Computed values

## CaMnFeSi2 (calcium manganese iron silicide) (I-4m2), Ge-for-Si substitution (Ge_Si), 10% Ge
PBEsol+DMFT results
maximum long-time d-shell magnetic moment in the paramagnetic phase: 2.383 μB
highest instantaneous on-site magnetic moment of the d electrons: 2.857 μB

## Mo4WCr7V2Ta2 (I-42m)
MACE-MPA-0 (machine-learned potential) results
K_0: 274 GPa

## Fe3Pt intermetallic (I4/mmm), (100)-oriented surface, 3.7 Å film
r²SCAN results
net magnetic moment μ: 2.51 μB per atom

## ordered Sn0.6Si0.1Ge0.3 (R3m)
r²SCAN results
density ρ: 5.348 g/cm^3
average distance from each atom to its closest neighbor: 2.618 angstrom
lattice parameter a: 4.388 angstrom
unit-cell edge length c: 53.53 angstrom
mean interatomic distance between germanium and its 4 nearest neighbouring atoms: 2.646 angstrom
mean interatomic distance between silicon and its 4 nearest neighbouring atoms: 2.593 angstrom

## Pt3Cu intermetallic (R-3m), (11-20)-oriented surface, 8.2 Å film
optPBE-vdW results
computed band gap: 0.00 eV

## CsAgTeS3 (P21/c), (001) surface, 8.2 Å film
LDA results
computed direct gap E_g,dir: 2.019 eV

## Zn2TiO4 (zinc titanium oxide) (Imma), Ga-for-Zn substitution (Ga_Zn) (4-fold site), 1 in 8
r²SCAN results
remark: doubtful: the moment doesn't fit the electron count, so bands are partly filled on this k-mesh
total magnetic moment per cell: 0.721 μB
largest local magnetic moment (spin contribution): 0.313 μB

## MnPd4 (I4/m), (110) surface, 8.6 Å film
GGA-PBEsol results
remark: not the ground state
surface energy: 2.07 J m-2